Calculated properties

Crystal & Symmetry & System & Method & Remark & A_iso(¹³⁹La) [MHz] & Lanthanum-139 axial hyperfine parameter b (with A∥ = a + 2b) [MHz] \\
\hline
hexagonal La2O3 & P-3m1 & Cu substituting for La (Cu_La), charge +2, spin 1, about C1 symmetry, nucleus: La with 7 O at 2.29 to 2.70 Å, 2.69 Å from the atom with the most spin & hybrid DFT (HSE06) & a lower, rearranged state exists; the isotropic part lacks core polarization & -6.05 & 14.4 \\